{"formula": "BaTeS3", "sg": "Pnma", "case": "K on Ba's site, in the growth that favours it most", "xc": "r2SCAN+rVV10 with HSE06 band edges", "formation energy with Fermi level at valence band top (charge -1) [eV]": 1.16}
{"formula": "CuMg2AlSe4", "sg": "I-42m", "case": "Sc on Mg's site, in the growth that favours it most", "xc": "r2SCAN with HSE06 band edges", "remark": "further charges may be stable", "formation energy with Fermi level at valence band top (charge +1) [eV]": -0.21, "formation energy with Fermi level at valence band top (charge 0) [eV]": 1.73, "formation energy with Fermi level at valence band top (charge -1) [eV]": 4.46, "formation energy with Fermi level at valence band top (charge -2) [eV]": 7.92}